rock-salt TiC (Fm3̄m, cubic) | WC | D(E) averaged from about 0.2 eV below to about 0.2 eV above EF 0.149 states/eV per atom
TiPt₂S₂Se₄ (P3m1, trigonal), pressurized to 0.5 GPa | SCAN | D(E) averaged from about 0.2 eV below to about 0.2 eV above EF 0.218 states/eV per atom
1T-TaS₂ (P3̄m1, trigonal), uniaxial [112̄0] strain of +2% | rVV10 | D(E) averaged from about 0.2 eV below to about 0.2 eV above EF 0.546 states/eV per atom | average vF 4.983 10⁵ m/s
Nb₃BC₃ (Imm2, orthorhombic) | r²SCAN | D(E) averaged from about 0.2 eV below to about 0.2 eV above EF 0.356 states/eV per atom
NbW2S5Te (Cm), -1% biaxial strain in the (010) plane | r2SCAN+D3(BJ) | D(E) averaged from about 0.2 eV below to about 0.2 eV above EF 0.335 states/eV per atom | strain energy Es 1.800 meV per atom | mean biaxial stress (tension positive) -1.337 GPa
Pb₂SiGe₂ (R3m, rhombohedral) | optB88-vdW | D(E) averaged from about 0.2 eV below to about 0.2 eV above EF 0.293 states/eV per atom
AuAlO₂ (I4̄2d, tetragonal) | r2SCAN+rVV10 | D(E) averaged from about 0.2 eV below to about 0.2 eV above EF 0.388 states/eV per atom
ZrSnSe₄, isolated sheet, -0.5% equibiaxial in-plane strain | GGA-PBEsol | D(E) averaged from about 0.2 eV below to about 0.2 eV above EF 0.204 states/eV per atom | strain energy Es 0.531 meV per atom | mean in-plane 2D stress (positive = tensile) -0.379 N/m
Sc₃CoIn (P6₃/mmc, hexagonal), uniaxial [11̄00] strain of -2.4% | r²SCAN | D(E) averaged from about 0.2 eV below to about 0.2 eV above EF 0.859 states/eV per atom | strain energy Es 3.131 meV per atom | applied uniaxial stress (σ > 0 for tension) -2.009 GPa
Y₂Ni₂Ga₃ (C2/m, monoclinic), [010]–[001] shear strain: +4.5% | DFT-LDA | D(E) averaged from about 0.2 eV below to about 0.2 eV above EF 0.702 states/eV per atom
Y₃PbB (Pm3̄m, cubic) | GGA-PBEsol | D(E) averaged from about 0.2 eV below to about 0.2 eV above EF 0.335 states/eV per atom
PbGeSi₃ (Imm2, orthorhombic), cell parameters taken from SnGeSi₃ | GGA-PBEsol | D(E) averaged from about 0.2 eV below to about 0.2 eV above EF 0.044 states/eV per atom
Ni₃In₂Te₂ (C2/m, monoclinic), biaxial ε∥ = +1%, (100) plane | GGA-PBEsol | D(E) averaged from about 0.2 eV below to about 0.2 eV above EF 0.495 states/eV per atom | strain energy Es 1.337 meV per atom | mean biaxial stress (tension positive) 1.164 GPa
Co₄PdCu (P6̄, hexagonal) | PBEsol+SOC | D(E) averaged from about 0.2 eV below to about 0.2 eV above EF 0.965 states/eV per atom | max. atomic spin moment ms 1.720 μB | max. abs. orbital moment on a single atom 0.075 μB
MoCoCu2 (P4/mmm), on the lattice of MoCoNi2 | GGA-PBEsol | D(E) averaged from about 0.2 eV below to about 0.2 eV above EF 1.577 states/eV per atom | average vF 2.203 10⁵ m/s | max. atomic spin moment ms 0.000 μB
TiTa₃ (Fm3̄m, cubic) | BEEF-vdW | D(E) averaged from about 0.2 eV below to about 0.2 eV above EF 1.790 states/eV per atom | average vF 4.019 10⁵ m/s
YRu₃AlAs (P6̄m2, hexagonal) | HSE (remark: doubtful) | D(E) averaged from about 0.2 eV below to about 0.2 eV above EF 0.617 states/eV per atom
Zn₈AlGa (C2/m, monoclinic), biaxial ε∥ = -1%, (001) plane | GGA-PBEsol | D(E) averaged from about 0.2 eV below to about 0.2 eV above EF 0.290 states/eV per atom | mean biaxial stress (tension positive) -1.435 GPa
UIn (P4/mmm, tetragonal) | PBEsol+SOC | D(E) averaged from about 0.2 eV below to about 0.2 eV above EF 1.840 states/eV per atom | max. abs. orbital moment on a single atom 0.601 μB
TiNbZrS₃Se₃ (R3, rhombohedral) | TASK | D(E) averaged from about 0.2 eV below to about 0.2 eV above EF 0.463 states/eV per atom
TaSi₂ (Cmcm, orthorhombic), cell parameters taken from ZrSi₂ | r2SCAN+rVV10 | D(E) averaged from about 0.2 eV below to about 0.2 eV above EF 0.406 states/eV per atom
InAu₂Sb (P4/mmm, tetragonal) | HSEsol | D(E) averaged from about 0.2 eV below to about 0.2 eV above EF 0.332 states/eV per atom | average vF 12.08 10⁵ m/s
SrHg₃Ga (I4mm, tetragonal) | r2SCAN+D3(BJ) | D(E) averaged from about 0.2 eV below to about 0.2 eV above EF 0.425 states/eV per atom
Sb3InTe6 (R3m) | BLYP | D(E) averaged from about 0.2 eV below to about 0.2 eV above EF 0.054 states/eV per atom